Calculated properties

Crystal  Space group  Functional  Remark  Formation energy [eV per atom]
Sn2S3Te  Pmn21  r2SCAN+rVV10  -  -0.4
Ta2TiC3  P4/nmm  r2SCAN+SOC  -  -0.9
GeNb₅  Cmmm  PBEsol  -  -0.2
As₂CsLi₄Rb  Pmm2  PBEsol+D3(BJ)  -  -0.7
SrMgRh2N2  P4/mmm  AM05  doubtful: it includes the strain energy of another functional's geometry  -0.2
NbPdS2  R-3m  AM05  -  -0.7
CaSe₄Sn₃  Pm3̄m  rVV10  -  -0.9
CuP₃Si₂  Imm2  SCAN  doubtful: it includes the strain energy of another functional's geometry  -0.3
MgIn4As4Se  R3m  PBEsol  -  -0.4
NbTi₆V₂Zn₃  Cmmm  SevenNet-l3i5 (machine-learned potential)  -  -0.2
NaAgPtCl6  P312  r²SCAN  -  -1.0
Ge₅Pb  Imm2  PBEsol  -  0.1
C₄Hf₃Ta  Cmmm  MACE-MPA-0 (machine-learned potential)  -  -1.0
Mg₅SrTe₆  C2/m  PBEsol  -  -1.0
Mg₃Mn₃Se₄Te₂  P3m1  LDA  not the ground state; doubtful: it includes the strain energy of another functional's geometry  -0.4
ZrPtS4  Cm  rVV10  -  -0.8
GaSbV₆  Pm3̄  PET-OMat-S (machine-learned potential)  -  -0.2
Se₃TeTi₆  Amm2  rVV10  -  -0.8
La₃MgN  Pm3̄m  HSE06  -  -0.7
Br₂Cl₄Cs₂Mn  I4/mmm  BLYP  -  -1.7
AsLa₆P₃Se₂  C2  optB88-vdW  doubtful: it includes the strain energy of another functional's geometry  -1.9
C₆Ge₃Sn  I4̄m2  HSE06  -  0.9
BCNa  P6₃/mmc  HSE06  -  -0.1
AgCu₃Pt  R3m  PBEsol  -  0.0
Br₄K₂O₂Os  I4/mmm  r²SCAN  -  -1.3
BaLaZn₄  P6/mmm  rev-vdW-DF2  -  -0.3
Al₃InN₈Sc₄  R3m  r²SCAN  -  -1.5
scheelite-type O₄ScV  I4₁/a  PBEsol  -  -2.9
Al₂AuPt₂Ru  P4̄m2  PET-MAD-S 1.6 (machine-learned potential)  -  -0.3
BaMg3O4  Cmmm  MACE-MPA-0 (machine-learned potential)  -  -2.4
AlCaGaSe₄  Cmcm  LDA  -  -1.0
C₃NNb₆  R3  r²SCAN  -  -0.8